At the HSE06 level, the complex formed by a substitutional Mg impurity at the Hf site and a substitutional Mg impurity at the Hf site (MgHf–MgHf) in monoclinic HfO2 (remark: Mg_Hf–Mg_Hf(-4) may not be converged) shows a binding energy (positive if they attract) (Mg_Hf(-2) + Mg_Hf(-2) → Mg_Hf–Mg_Hf(-4)) of -0.71 eV.
According to HSE06, the complex formed by a Ga vacancy defect and a substitutional Sn impurity at the Ga site (VGa–SnGa) in β-Ga2O3 (C2/m) (remark: Sn_Ga–v_Ga can rearrange into a lower defect; the host may rearrange around v_Ga(-2); v_Ga can rearrange into a lower defect) has a binding energy (positive if they attract) (Fermi level at mid-gap) of 1.50 eV.